DFT results

| crystal | case | functional | remark | ²H quadrupole coupling constant C_Q [MHz] | quadrupolar asymmetry parameter η_Q |
|---|---|---|---|---|---|
| amorphous InGaZnO4 quenched at 270 K/ps | H atom (neighbours Zn at 1.80 Å (which has 3 O), Ga at 1.84 Å (4 O), In at 2.13 Å (5 O); nearest O at 2.54 and 2.66 Å) at an O vacancy holding one H (charge +1; as H on metal; the missing O was bonded to 1 In, 1 Ga and 1 Zn; nearest metals Ga at 1.8 Å, Zn at 1.9 Å, In at 2.2 Å, Zn at 3.2 Å and Ga at 3.2 Å) | DFT-r2SCAN | such values missed their lab check, which had only other elements; a learned potential made the glass | -0.037 | 0.58 |
| amorphous InGaO_x (In/Ga = 1/1) | H atom (neighbours Ga at 1.70 Å (which has 3 O), Ga at 1.72 Å (3 O); nearest O at 2.67 and 2.73 Å) at an O vacancy holding two H (charge +2; as one H on metal and a hydroxyl; the missing O was bonded to 1 In and 2 Ga; nearest metals Ga at 1.8 Å, Ga at 1.9 Å, In at 2.4 Å, Ga at 3.4 Å and In at 3.8 Å) | LAK on r2SCAN geometries | such values missed their lab check, which had only other elements; a learned potential made the glass | 0.086 | 0.27 |